Simulation summary

α-cristobalite SiO2(101) with 4.9 Si-CH3 per nm², etch step (*O)3Si(CH3) + HCl(g) → (*O)3SiCl + CH4(g) (HCl replacing CH3), 1.63 nm² surface cell | HSE06-D3(BJ)//r²SCAN+rVV10 with a CCSD(T) cluster correction (remark: not checked against measurements) | adsorption energy E_ads before reaction (negative = exothermic) -0.29 eV | overall reaction energy (isolated reactants to isolated products) -1.08 eV | final-state energy relative to the separated reactants (products still adsorbed) -1.17 eV | desorption energy of the gas-phase product 0.09 eV